DFT results

| crystal | case | theory | remark | ¹⁷O quadrupole coupling C_Q (eQV_zz/h) [MHz] |
|---|---|---|---|---|
| low-density a-InGaZnO4 (ρ = 5.53 g/cm³) | O atom (bonded to 2 In and 1 Zn at 1.94 to 2.07 Å), quenched structure 5, no defects | r²SCAN with semicore states | such values missed their lab check; a learned potential made the glass | 4.74 |